DFT results

When a (100) film of BaPt4Si4 (about 13 Å thick (on the ordered crystal's own axes), with Ir for the outermost Pt) is calculated with HSE06 (remark: doubtful), the WF is 4.07 eV.

We ran optB88-vdW on a (110) slab of Ti4RhAg (#123) (t_film = 4.2 Å) and found that its WF is 3.65 eV.

We ran r²SCAN on a film, in (10-10) orientation, of FeCo4Pt (t ≈ 10 Å, outermost Co atoms replaced with Ni) and found that its total magnetic moment per atom is 1.59 μ_B/atom.

When an indium dopant on a cadmium site (InCd) in Cd2HgZnSe4 (#38) (1/8 substitution) is calculated with r²SCAN, the substitutional energy is 0.77 eV.

When the (010) surface of Ba2CaAg2S4 (C2/m) (8.1 Å film) is calculated with SOGGA, the EA is 2.78 eV.

When MgZn2V2O8 (C2/m) is calculated with HSE06, the theoretical density is 4.435 g cm⁻³, the mean NN distance is 1.783 Å, the a-axis length is 9.872 Å, the cell length b is 5.974 Å, the cell length c is 5.766 Å and the β (conventional cell) is 122.0 deg.

We ran HSE06 on a neutral molybdenum vacancy defect (VMo) (site 1 of 3) in NbMo11Al4 (#121) (supercell of 32 atoms) and found that its average DOS within approximately ±0.4 eV of the Fermi level is 0.423 states/eV per atom.

We ran WC on TiNbPd2Si2 (#31) (remark: doubtful: the average over energy may be far from the value at the Fermi level itself, and can even change the other way) and found that its average DOS within approximately ±0.4 eV of the Fermi level is 0.572 states/eV per atom.